PBEsol on HSE06 geometries run on Al2O3 on Ge(001), model's 80 Ge atoms bonded to four Ge in the Ge in a stack (remark: atoms' shifts narrowly missed their lab check; one small model of the interface) finished: mean Ge 2p chemical shift (initial state) from the average binding energy in the bulk-like Ge region = -0.02 eV, min ΔEB(Ge 2p, initial state) relative to the Ge interior mean = -0.33 eV, upper end of the range of initial-state Ge 2p BE shifts from the mean line inside the Ge = 0.15 eV